Calculated properties

formula & space group & case & method & remark & result & experiment \\
\hline
UPtGe(100) surface & #44 & 8.7 Å film & DFT-r2SCAN & - & work function φ 3.98 eV & - \\
Ti2Se & C2/m & (100) surface, 20.6 Å film & DFT-HSE06 & - & average DOS within approximately ±0.2 eV of the Fermi level 0.464 states/eV per atom & - \\
NaMg2AlS4(100) surface & #121 & 12.0 Å film & WC & doubtful: it includes the strain energy of another functional's geometry & surface energy per unit area 0.76 J/m^2 & - \\
Ta3WS7Se & #8 & - & r²SCAN+rVV10 & - & lattice parameter a 5.722 Å; b 3.304 Å; lattice parameter c 24.77 Å & - \\
CaCdC4N4S4 & #5 & - & PET-MAD-S 1.6 (machine-learned potential) & - & cell volume per atom 19.8 Å3/atom & - \\
MnNiGe & #63 & - & DFT-r2SCAN & doubtful & cell volume per atom 13.1 Å3/atom & - \\
YTiGe & I4/mmm & - & DFT-HSE06 & - & magnetic moment per atom 0.64 μB per atom & - \\
SiC & #38 & - & DFT-PBEsol & - & formation energy from the elements 0.16 eV/atom & SiC (cubic, beta, F-43m): formation enthalpy = -65.3 kJ/mol (298.15 K) \\
RbCaSb(100) surface & #129 & 13.3 Å film & DFT (LDA) & - & electron affinity 2.18 eV & - \\
ScHfCu & P4/nmm & - & PET-MAD-S 1.6 (machine-learned potential) & - & elastic constant C44 58.28 GPa; Hill-averaged Poisson ratio 0.280; longitudinal wave velocity of the polycrystalline aggregate 4.093 km/s; shear sound speed (polycrystalline) 2.262 km/s; Debye temperature from elastic constants 280.4 K & - \\
MgZn2S3(100) surface & #119 & 3.8 Å film & HSE06@PBE & - & ionization energy 7.11 eV & - \\
TiVSi4 & #12 & neutral vanadium monovacancy (v_V), 36-atom cell & DFT-HSE06 & - & average DOS within approximately ±0.4 eV of the Fermi level 0.254 states/eV per atom & - \\
zinc-blende Si0.5Ge0.5 & - & S substitutional on Ge (SGe), 1 in 27 & DFT-HSE06 & doubtful: it includes the strain energy of another functional's geometry & substitution energy E_sub 1.64 eV & - \\
WCr2(001) surface & #139 & 13.2 Å film & DFT-r2SCAN & doubtful & magnetic moment per atom 0.51 μB per atom & - \\
K2Mg3SiP4 & #5 & Cu substitutional on Mg (CuMg) (site 1 of 3), 1 in 9 & DFT-r2SCAN & - & lattice parameter a 5.810 Å; b 13.83 Å; lattice parameter c 5.915 Å; mean distance between the dopant and its 4 nearest neighbours 2.409 Å; relative change in volume per atom -2.054 % & - \\
SrTl & - & (110) film, about 8 Å thick, with Mg for the outermost Sr & DFT-HSE06 & doubtful & average DOS within approximately ±0.2 eV of the Fermi level 0.615 states/eV per atom & - \\